Computed values

[r²SCAN] Ta5V (P4/mmm): volume = 17.3 Å³ per atom
[r²SCAN] SiC (P3m1), +3% uniaxial strain along [11-20], other dimensions held: energy relative to the unstrained cell = 14.54 meV/atom, uniaxial stress, positive in tension = 14.61 GPa
[PBEsol+SOC] tetragonal AgPt2Sc (P4/mmm): volume = 16.4 Å³ per atom
[PET-OMAD-S (machine-learned potential)] rhombohedral dimolybdenum carbide (R-3m) (remark: without LO-TO splitting): highest zone-center phonon = 671 cm⁻¹